reaction Ir(MeCp)(cod)(g) + 9/2 CH3OH(g) → Ir(s) + 7 C2H4(g) + 9/2 HCHO(g), cod: 1,5-cyclooctadiene by ωB97M(2) with measured sublimation enthalpies (remark: the same calculation in ωB97M-V missed its lab check) -> reaction enthalpy at 298 K 7.31 eV
reaction Mo((CH3)3CN)2(N(CH3)2)2(g) + CH3CH(CH3)OH(g) → Mo(s) + 2 CH3C(CH3)NH(g) + CH3C(CH3)O(g) + 2 CH3NCH2(g) + 2 CH4(g) by ωB97M-V with measured sublimation enthalpies (remark: this method missed its lab check) -> reaction enthalpy at 298 K 0.79 eV
reaction 3 WO2Cl2(g) + 2 CH3CH2I(g) → W(s) + 2 WOCl3(g) + 4 CO(g) + 4 H2(g) + 2 HI(g) by ωB97M-V with measured sublimation enthalpies (remark: this method missed its lab check) -> reaction enthalpy at 298 K 6.65 eV